Computed values

We ran RPA@r²SCAN on TaHf7 (space group Im-3m) (remark: doubtful: the cell and its end members may not have kept one structure) and found that its energy of mixing from Ta and Hf in the Im-3m structure is 21.54 meV/atom.
We ran LDA (VWN) on TaHf (space group Pm-3m) (remark: doubtful: it includes the strain energy of another functional's geometry) and found that its energy of mixing from Ta and Hf in the Im-3m structure is 95.89 meV/atom.